First-principles data

Task: estimate the HSE06 on r²SCAN geometries result for a Zn atom (bonded to 4 O; 2.89 Å from the defect) at interstitial H (charge -1; as a hydroxyl; nearest metals Ga at 2.5 Å, Zn at 2.5 Å, Ga at 2.9 Å, Zn at 2.9 Å and Zn at 3.2 Å) in low-density amorphous InGaZnO4 (4.75 g/cm³) (remark: such values missed their lab check; a learned potential made the glass; metals trap two of the electrons, and in HSE06 such forms are almost never as stable as charge +1; includes a lasting rearrangement of the glass).
Answer: QCC C_Q for Zn-67 21.2 MHz